First-principles data

| formula | system | method | remark | energy required to break the bond at T = 0 K [eV] |
|---|---|---|---|---|
| the gas-phase dissociation Ge(O)Me2 → Ge(O)Me + CH3 | - | CCSD(T)//ωB97X-D3(BJ) | not checked against measurements | 2.91 |
| gas-phase dissociation GeMe2I → GeMeI + CH3 | - | PBE0-D3(BJ)//ωB97X-D3(BJ) | not checked against measurements | 1.80 |
| F atom loss from gaseous WSF3 to form WSF2 | - | CCSD(T)//ωB97X-D3(BJ) | not checked against measurements; some of this molecule's thresholds have a large triples correction | 4.76 |
| Li–Br bond in gas-phase LiBr | - | r²SCAN-D4//ωB97X-D3(BJ) | not checked against measurements | 4.18 |
| gas-phase dissociation MoOCl(NMe2) → MoCl(NMe2) + O | - | B2GP-PLYP-D3(BJ)//ωB97X-D3(BJ) | not checked against measurements; a ground state's spin is unsure | 6.74 |
| gas-phase dissociation MoCp(NH2)2 → Mo(NH2)2 + Cp | - | ωB97M-V//ωB97X-D3(BJ) | not checked against measurements; a ground state's spin is unsure | 3.45 |
| gas-phase dissociation guan → (CH3)2NCNCH(CH3)2 + NiPr | parent molecule: the neutral radical of the N,N'-diisopropyl-2-dimethylamidoguanidinato ligand | r²SCAN-D4//ωB97X-D3(BJ) | not checked against measurements | 3.14 |
| the gas-phase dissociation HfCl3(StBu) → HfCl2(StBu) + Cl | - | r²SCAN-D4//ωB97X-D3(BJ) | not checked against measurements | 5.30 |